| compound | symmetry | case | functional | result | experimental value |
|---|---|---|---|---|---|
| Hf2PdAu3 | P4mm | - | MS-B86bl | near-Fermi-level density of states (DOS, window half-width ≈ 0.2 eV) 0.252 states/eV per atom | - |
| Fe-Ni compound Fe₃Ni₂ | C2/m, no. 12 | - | DFT (PBEsol) | near-Fermi-level density of states (DOS, window half-width ≈ 0.2 eV) 1.152 states/eV per atom; spin polarization near the Fermi level -40.77 %; highest spin moment of any atom 2.533 μB | Fe0.6Ni0.4 (alloy, Fm-3m): ordered moment = 2.44 μB (polycrystal, for Fe, 298 K, disordered, neutron scattering) |
| La₂PdCuGe₂ (lanthanum palladium copper germanide) | P6̄m2, no. 187 | +2.4% uniaxial strain along [1-100], other dimensions held | DFT (PBEsol) | near-Fermi-level density of states (DOS, window half-width ≈ 0.2 eV) 0.719 states/eV per atom; E_strained − E_unstrained 6.044 meV atom⁻¹; uniaxial normal stress (compression negative) 3.530 GPa | - |
| GaAl₃N₂Sb₂ | P3m1, no. 156 | - | HSE06 hybrid DFT | near-Fermi-level density of states (DOS, window half-width ≈ 0.2 eV) 0.183 states/eV per atom | - |
| Ti-Ta-Pt-Al compound TiTaPtAl₅ | Pmm2, no. 25 | - | HISS | near-Fermi-level density of states (DOS, window half-width ≈ 0.2 eV) 0.337 states/eV per atom | - |
| TaNbVN₃ (tantalum niobium vanadium nitride) | Amm2, no. 38 | - | DFT (PBEsol) | near-Fermi-level density of states (DOS, window half-width ≈ 0.2 eV) 0.146 states/eV per atom; G_Hill 240.9 GPa; Young's modulus E in the Hill approximation 585.8 GPa; ν (Hill average) 0.216; polycrystalline longitudinal sound velocity 8.066 km/s; isotropic aggregate VS 4.857 km/s | - |
| WTiRh6 | P-6m2 | - | HSE06 hybrid DFT | near-Fermi-level density of states (DOS, window half-width ≈ 0.2 eV) 0.510 states/eV per atom | - |
| TaW₂B₆ (tantalum tungsten boride) | R3̄m, no. 166 | -0.5% uniaxial strain along [11-20] | DFT (PBEsol) | near-Fermi-level density of states (DOS, window half-width ≈ 0.2 eV) 0.303 states/eV per atom; E_strained − E_unstrained 0.328 meV atom⁻¹; uniaxial normal stress (compression negative) -2.505 GPa | - |